Simulation summary

With AM05, we obtain for Ti<sub>2</sub>V<sub>2</sub>Si<sub>3</sub>Pd [Pm] a density of electronic states g(E) within roughly 0.2 eV on either side of the Fermi level of 0.739 states/eV per atom.

Calculations on Ni<sub>3</sub>Cu<sub>3</sub>Sn<sub>2</sub> [Pm] with WC yield a density of electronic states g(E) within roughly 0.2 eV on either side of the Fermi level of 0.498 states/eV per atom.